First-principles data

Calculations on the (112̄0) surface of ScInAl₂N₄ in P3m1 (d_slab = 8.3 Å) with DFT (PBEsol) yield a mean distance to the nearest neighbour of 1.931 Å, a distance between the film's outermost nuclei of 7.070 Å and a shortest distance between two atoms of 1.791 Å.
Calculations on the (101̄1) surface of α-zirconium in P6₃/mmc (d_slab = 14.8 Å) with DFT (PBE) yield a mean distance to the nearest neighbour of 3.104 Å, a distance between the film's outermost nuclei of 12.46 Å and a shortest distance between two atoms of 3.074 Å.